Task: estimate the r2SCAN meta-GGA result for TiNbNi2 (P3m1).
Answer: density 7.84 g/cm³, energy above competing phases 50 meV/atom, cohesive energy 5.39 eV/atom and states at Fermi level 0.82 per eV per atom

Q: What does r²SCAN+rVV10 give for Zn3HfS5 (Pmn21)?
A: The density is 4.91 g/cm³, the energy above competing phases is 19 meV/atom and the cohesive energy is 4.24 eV/atom.

Q: What does r²SCAN+U give for BaSr2Cu3O6 (P6/mmm)?
A: The density is 5.04 g/cm³ and the energy above competing phases is 289 meV/atom.

Q: What does r²SCAN+rVV10 give for Ge3As6S (C2/m)?
A: The density is 4.76 g/cm³, the energy above competing phases is 26 meV/atom and the cohesive energy is 3.45 eV/atom.

Task: estimate the r2SCAN meta-GGA result for CaNb4Pd2 (Cmmm).
Answer: density 8.08 g/cm³, energy above competing phases 60 meV/atom, cohesive energy 5.40 eV/atom and states at Fermi level 0.86 per eV per atom

Q: What does r²SCAN+rVV10 give for Ti3AlP4 (Pm)?
A: The density is 3.71 g/cm³, the energy above competing phases is 70 meV/atom, the cohesive energy is 5.20 eV/atom and the states at Fermi level is 0.33 per eV per atom.

Task: estimate the r²SCAN+rVV10 result for Ni3Si2Te2 (R-3m) (no spin).
Answer: density 7.22 g/cm³, cohesive energy 4.39 eV/atom and states at Fermi level 0.504 per eV per atom

Task: estimate the r²SCAN+rVV10 result for CoAuTe4 (P2/m).
Answer: density 8.38 g/cm³, cohesive energy 3.26 eV/atom and states at Fermi level 0.251 per eV per atom

Task: estimate the r2SCAN meta-GGA result for Ti4Fe2Ru7Al (R-3m).
Answer: density 8.87 g/cm³, energy above competing phases 27 meV/atom, cohesive energy 6.00 eV/atom and states at Fermi level 0.43 per eV per atom

Q: What does r2SCAN meta-GGA give for Ba3FeTiN4 (P2/c)?
A: The density is 5.54 g/cm³, the energy above competing phases is 172 meV/atom and the cohesive energy is 4.74 eV/atom.

Q: What does r²SCAN+rVV10 give for Al3CO2 (Imm2)?
A: The density is 2.82 g/cm³, the energy above competing phases is 278 meV/atom and the cohesive energy is 5.79 eV/atom.

Task: estimate the DFT (PBEsol) result for Zr3TaW2TcNiC4 (P4mm).
Answer: density 11.03 g/cm³, energy above competing phases 86 meV/atom and states at Fermi level 0.34 per eV per atom